ScSiTe (space group P-3m1) | r2SCAN | density 4.43 g/cm³ | energy above competing phases 231 meV/atom | cohesive energy 4.41 eV/atom | states at Fermi level 0.20 per eV per atom
layered Li2MnO3 | r2SCAN | density 3.95 g/cm³ | energy above competing phases -83 meV/atom | cohesive energy 4.74 eV/atom; vs measured: density 3.9 g/cm³ (monoclinic)
SrAuIn2 (space group Cmcm) | r2SCAN | density 8.36 g/cm³ | energy above competing phases 6 meV/atom | cohesive energy 3.14 eV/atom | states at Fermi level 0.31 per eV per atom
YSbI6 (space group P312) | PBE+D3 | density 4.91 g/cm³